First-principles data

Within r2SCAN+rVV10, tetragonal Ta4NiSe [#129] (non-spin-polarized) is found to have a formation energy from the elements of -0.20 eV per atom.
LiTbO2 [Pnma] was studied in hybrid DFT (HSE06), where its mass per unit volume equals 6.54 g/cm^3 and its E_hull (compound itself excluded from the hull) equals -3 meV atom⁻¹.
monoclinic CsSb3F10 [#12] was studied in r2SCAN+rVV10, where its net magnetic moment μ equals 0.00 Bohr magnetons per atom.
monoclinic YMoBO6 [#4] was studied in r2SCAN+rVV10, where its calculated band gap equals 3.17 eV.
cubic BaAgTiRuO6 [#216] was studied in hybrid DFT (HSE06), where its net magnetic moment μ equals 0.00 Bohr magnetons per atom.
tetragonal SrZrO3 [I4/mcm] was studied in G₀W₀@r2SCAN, where its calculated smallest vertical QP gap minus fundamental QP gap (G₀W₀ without e–h interaction) equals 0.08 eV.
Within r2SCAN+rVV10, Cr3COF3 [Imm2] (remark: the magnetic order is undecided) is found to have a net magnetic moment μ of 0.38 Bohr magnetons per atom.
cubic Ar2LuInF6 [#225] was studied in DFT (r2SCAN), where its average volume per atom equals 15.5 A^3/atom.